{"compound": "V-Ir-Zn compound VIr₂Zn", "space_group": "P4/mmm, no. 123", "method": "HSE", "calculated energy band gap [eV]": 0.0}
{"compound": "La-Au-In compound LaAu₄In₂", "space_group": "I4/mmm, no. 139", "method": "GGA-PBEsol", "calculated energy band gap [eV]": 0.0}
{"compound": "alpha-Ga₂O₃", "system": "biaxially strained by +3% in the (101̄0) plane", "measured": "unstrained Ga2O3 (α, corundum, R-3c): band gap 5.1 eV", "method": "HSE", "calculated energy band gap [eV]": 4.0}
{"compound": "PbLi₂GeS₃Se", "space_group": "Cm, no. 8", "system": "biaxially strained by +1% in the (010) plane", "method": "HISS", "calculated energy band gap [eV]": 3.0}
{"compound": "In₄NSb₂As", "space_group": "Cm, no. 8", "method": "HSE", "calculated energy band gap [eV]": 0.0}
{"compound": "scheelite-type VLuO₄", "system": "under 5 GPa", "measured": "VLuO4 (I41/amd) at ambient pressure: band gap 3.8 eV (single crystal)", "method": "HSE", "calculated energy band gap [eV]": 4.3}
{"compound": "Y-Au-Mg compound YAu₂Mg₂", "space_group": "I4/mmm, no. 139", "method": "optB88-vdW", "calculated energy band gap [eV]": 0.0}
{"compound": "iron aluminum gallium germanide (Fe₄AlGa₃Ge₄)", "space_group": "I4mm, no. 107", "method": "GGA-PBEsol", "calculated energy band gap [eV]": 0.0}
{"compound": "Ge₇C", "space_group": "Amm2, no. 38", "system": "ε_biax = +1.6% in the (001) plane, all other strains zero", "method": "LDA", "calculated energy band gap [eV]": 0.0}
{"compound": "LiSbF₆", "space_group": "Fm3̄m, no. 225", "method": "LDA", "calculated energy band gap [eV]": 5.3}
{"compound": "gallium arsenide (GaAs)", "measured": "band gap 1.42 eV (300 K, bulk)", "method": "HSE", "calculated energy band gap [eV]": 1.4}
{"compound": "L10 RhV", "method": "HSE12", "calculated energy band gap [eV]": 0.0}
{"compound": "francium platinum fluoride (FrPtF₆)", "space_group": "R3̄m, no. 166", "system": "biaxially strained by +1% in the (0001) plane", "method": "HSE", "remark": "doubtful: the cell isn't fully relaxed", "calculated energy band gap [eV]": 0.0}
{"compound": "Ca₂SbN₃", "space_group": "C2/c, no. 15", "method": "GGA-PBEsol", "calculated energy band gap [eV]": 1.3}
{"compound": "SnCdSiO₅", "space_group": "C2/c, no. 15", "system": "under 4 GPa", "method": "M06-2X", "calculated energy band gap [eV]": 7.8}
{"compound": "rubidium potassium hydride (Rb₄KH₅)", "space_group": "R3̄m, no. 166", "method": "r2SCAN50", "calculated energy band gap [eV]": 6.5}